Formula	Space group	Case	Theory	Remark	Result
CaCr(PO4)2	C2/m, no. 12	(100) facet, O-terminated, with O beneath, from the bulk band edges	DFT-HSE06	-	ionization potential (IP) 8.91 eV
Pd2PbBi	Cm	(11-1) surface, ending in Pb over Pd	DFT-r2SCAN	-	WF 4.29 eV
BaPb2(CO3)2F2	R-3m, no. 166	(01-12) facet, F-terminated, with PbO and C beneath, from the bulk band edges	DFT-HSE06	-	ionization potential (IP) 7.03 eV
C16H12MnN2O4	P-1, no. 2	-	r2SCAN+rVV10	-	calculated min. direct gap 1.17 eV
Zr5Sn3S	P6_3/mcm, no. 193	(10-10) facet, Sn-terminated, with Zr beneath	DFT-r2SCAN	-	surface relaxation Δz of the outer Sn atoms (relative to the slab center, outward positive) 0.08 Å
Al7BN8	Cm, no. 8	B_{Al}, 2a site at (0.52, 0, 0.0)	DFT-HSE06	-	PL FWHM (300 K, electron capture, initial charge +1) 0.75 eV
Rb3Tl2I5	C2/m, no. 12	Te_{I}, growth environment most conducive to this defect, lattice site 2c (0, 0, 0.5)	r2SCAN+rVV10 with HSE06 band edges	-	formation energy with the Fermi level at midgap 0.51 eV
KAg5S3	P-62c, no. 190	N_{S}, 6h position, fractional coordinates 0.45, 0.22, 0.25	r2SCAN with HSE06 band edges	-	donor level (+/0) above E_v 0.04 eV; donor level (+/0) below E_c 1.16 eV; acceptor level (0/-) above E_v 0.96 eV; acceptor level (0/-) below E_c 0.24 eV
Cd2OS	Cm, no. 8	(30-1) facet, terminated by OS (out of CdO2S2), with 2 Cd beneath, from the bulk band edges	DFT-r2SCAN	-	electron affinity 5.53 eV
Ba5Nb4O15	P-3m1, no. 164	(10-10) facet, terminated by a half layer of O, with Ba2NbO2 beneath	DFT-r2SCAN	-	surface formation energy 0.95 J m-2
Mg2CdTe3	Cc	(010) surface, ending in MgCdTe2 over Mg2Te2, from the bulk band edges	DFT-HSE06	-	ionization potential (IP) 6.23 eV
In2Te3	I41md	In vacancy	DFT-HSE06	further charges may be stable	transition level (+/-) above E_v 0.84 eV; transition level (+/-) below E_c 1.07 eV; transition level (-/3-) above E_v 1.47 eV; transition level (-/3-) below E_c 0.45 eV